Computed values

formula; system; method; remark; result
W native oxide, modeled as a-WO3 with 4.1 OH/nm²; "reaction O-H* + MoO2Cl2 → O-MoO2Cl* + HCl at a full inhibitor layer of butylphosphonic acid (bound by BuPO3H2 + OH* → PC4H10O3* + H2O; 1.4 per nm²), less one molecule per cell,, in-plane cell area 1.46 nm²"; optB88-vdW//r2SCAN+rVV10; "not checked against measurements; one patch of a glass that a learned potential made"; "energy of the adsorbed products relative to the separated reactants -0.52 eV; overall reaction energy, separated reactants to separated products -0.29 eV"
Ru(0001) precovered with one monolayer of H in threefold fcc hollows; "reaction Hf(NEtMe)4 → C12H31HfN4* + H* (by C-H scission; Hf(NEtMe)4 = tetrakis(ethylmethylamido)hafnium), in-plane cell area 1.01 nm²"; rev-vdW-DF2//r2SCAN+rVV10; not checked against measurements; ΔE_rxn (separated reactants → adsorbed products, surface annealed) -0.54 eV
bare Cu(111); "reaction Ru(EtCp)2 → C14H17Ru* + H* (by C-H scission; Ru(EtCp)2 = bis(ethylcyclopentadienyl)ruthenium) at a full inhibitor layer of thiophene (bound by thiophene → C4H3S* + ½ H2; 4.7 per nm²), 1.48 nm² cell"; r2SCAN+rVV10; "not checked against measurements; the inhibitors move aside, over an unknown barrier"; energy of the adsorbed products relative to the separated reactants 1.26 eV
bare (100) face of TiN; "reaction Ru(EtCp)2 → C14H17Ru* + H* (by C-H scission, on the surface's metal atoms; Ru(EtCp)2 = bis(ethylcyclopentadienyl)ruthenium) at a full inhibitor layer of pentanenitrile (bound by BuCN → C5H8N* + ½ H2; 2.8 per nm²), less one molecule per cell,, in-plane cell area 1.78 nm²"; rev-vdW-DF2//r2SCAN+rVV10; "not checked against measurements; its electronic state is in doubt; other bonds change too"; energy of the adsorbed products relative to the separated reactants 0.32 eV